{"compound": "(001)-oriented CuCl2 surface", "system": "reaction Cu(THF)2* + 2 Cl* → Cu vacancy + CuCl2(THF)2(g) at a top Cu atom (originally bonded to 4 Cl), 1.67 nm² cell", "method": "rev-vdW-DF2//r²SCAN+rVV10", "remark": "not checked against measurements; a lower magnetic state may exist; a state may be metastable; its electronic state is in doubt", "desorption energy of the etching product [eV]": 2.36}
{"compound": "(01-12) face of α-AlF3 after addition of one AlF3 formula unit", "system": "reaction Al(NMe2)2* + F* → AlF(NMe2)2(g) at the added Al atom (originally bonded to 5 F), 1.92 nm² cell", "method": "r²SCAN+rVV10", "remark": "not checked against measurements", "desorption energy of the etching product [eV]": 4.31}
{"compound": "adatom-bearing Mo(110)", "system": "reaction Mo(HCOO)* → Mo(HCOO)(g) at the added Mo atom (originally bonded to 4 Mo), 1.75 nm² cell", "method": "RPBE//r²SCAN+rVV10", "remark": "not checked against measurements", "desorption energy of the etching product [eV]": 5.19}
{"compound": "m-ZrO2(-111) fluorinated to 18.0 F per nm²", "system": "reaction Zr(C2H5)3* + F* → Zr vacancy + ZrF(C2H5)3(g) at a top Zr atom (originally bonded to already come out onto the surface, 6.4 Å from its site, and has 6 F), in a rebuilt form of the surface, 1.33 nm² cell", "method": "HSE06-D3(BJ)//r²SCAN+rVV10", "remark": "not checked against measurements; includes a rearrangement of the surface; the surface has many rebuilt forms, and lower ones may exist; the surface is metastable, as it has a lower form", "desorption energy of the etching product [eV]": 2.37}
{"compound": "β-ZrF4 (100) surface", "system": "reaction Zr(dmae)2* + 2 F* → Zr vacancy + ZrF2(dmae)2(g) (dmae = 2-dimethylaminoethoxide) at a top Zr atom (originally bonded to 6 F), 1.54 nm² cell", "method": "HSE06-D3(BJ)//r²SCAN+rVV10", "remark": "not checked against measurements; a state may be metastable", "desorption energy of the etching product [eV]": 3.80}
{"compound": "(100) face of ZnCl2 in the δ phase", "system": "reaction Zn(py)* + 2 Cl* → Zn vacancy + ZnCl2(py)(g) (py = pyridine) at a top Zn atom (originally bonded to 4 Cl), 1.82 nm² cell", "method": "ωB97M-V//r²SCAN+rVV10", "remark": "not checked against measurements", "desorption energy of the etching product [eV]": 2.27}
{"compound": "(001)-oriented SnF4 surface", "system": "reaction Sn(TMEDA)* + 4 F* → Sn vacancy + SnF4(TMEDA)(g) (TMEDA = tetramethylethylenediamine) at a top Sn atom (originally bonded to 6 F), 1.65 nm² cell", "method": "HSE06-D3(BJ)//r²SCAN+rVV10", "remark": "not checked against measurements", "desorption energy of the etching product [eV]": 3.28}
{"compound": "amorphous HfF4 (a-HfF4)", "system": "reaction Hf(CH3)4* → Hf vacancy + Hf(CH3)4(g) at a top Hf atom (originally bonded to 6 F), 1.39 nm² cell", "method": "r²SCAN+rVV10", "remark": "not checked against measurements; one site of one small amorphous model", "desorption energy of the etching product [eV]": 1.89}
{"compound": "chlorinated monoclinic HfO2(-111), with 9.2 Cl per nm²", "system": "reaction Hf(acac)4* → Hf vacancy + Hf(acac)4(g) at a top Hf atom (originally bonded to 4 O and 3 Cl), 1.31 nm² cell", "method": "ωB97M-V//r²SCAN+rVV10", "remark": "not checked against measurements; a state may be metastable; crowded by its periodic images; includes the strain of a crowded layer; may include a rearrangement of the surface", "desorption energy of the etching product [eV]": 2.04}
{"compound": "fluorinated monoclinic ZrO2(-111), with 18.0 F per nm²", "system": "reaction Zr(NMe2)* + 3 F* → Zr vacancy + ZrF3(NMe2)(g) at a top Zr atom (originally bonded to already come out onto the surface, 6.4 Å from its site, and has 6 F), in a rebuilt form of the surface, 1.33 nm² cell", "method": "r²SCAN+rVV10", "remark": "not checked against measurements; includes a rearrangement of the surface; the surface has many rebuilt forms, and lower ones may exist; the surface is metastable, as it has a lower form", "desorption energy of the etching product [eV]": 2.94}
{"compound": "FeCl2(10-14)", "system": "reaction Fe(acac)* + Cl* → Fe vacancy + FeCl(acac)(g) at a top Fe atom (originally bonded to 5 Cl), 1.50 nm² cell", "method": "RPBE//r²SCAN+rVV10", "remark": "not checked against measurements; includes a rearrangement of the surface; its electronic state is in doubt; the vacancy's form may be peculiar to r2SCAN+rVV10", "desorption energy of the etching product [eV]": -0.65}
{"compound": "(100)-oriented HfF4 surface", "system": "reaction Hf(NMe2)2* + 2 F* → Hf vacancy + HfF2(NMe2)2(g) at a top Hf atom (originally bonded to 6 F), 1.52 nm² cell", "method": "r²SCAN+rVV10", "remark": "not checked against measurements; a state may be metastable", "desorption energy of the etching product [eV]": 4.23}
{"compound": "(100)-oriented LiF surface", "system": "reaction Li(NH3)* + F* → Li vacancy + LiF(NH3)(g) at a top Li atom (originally bonded to 5 F), 1.18 nm² cell", "method": "ωB97M-V//r²SCAN+rVV10", "remark": "not checked against measurements", "desorption energy of the etching product [eV]": 3.57}
{"compound": "amorphous AlOF (a-AlOF)", "system": "reaction Al(C2H5)* + 2 F* → Al vacancy + AlF2(C2H5)(g) at a top Al atom (originally bonded to 4 F and 2 O), in a rebuilt form of the surface, 1.39 nm² cell", "method": "r²SCAN+rVV10", "remark": "not checked against measurements; one site of one small amorphous model", "desorption energy of the etching product [eV]": 5.24}
{"compound": "fluorinated (0001)-oriented alpha-phase Al2O3, fluorine areal density 10.2×10¹⁴ cm⁻²", "system": "reaction AlH* + 2 F* → Al vacancy + AlHF2(g) at a top Al atom (originally bonded to 3 F and 3 O), in a rebuilt form of the surface, 1.37 nm² cell", "method": "HSE06-D3(BJ)//r²SCAN+rVV10", "remark": "not checked against measurements; a state may be metastable; the starting site has a lower form; the surface has many rebuilt forms, and lower ones may exist", "desorption energy of the etching product [eV]": 4.34}
{"compound": "(10-14)-oriented MgCl2 surface", "system": "reaction Mg(OiPr)2* → Mg vacancy + Mg(OiPr)2(g) at a top Mg atom (originally bonded to 5 Cl), 1.56 nm² cell", "method": "r²SCAN+rVV10", "remark": "not checked against measurements", "desorption energy of the etching product [eV]": 4.44}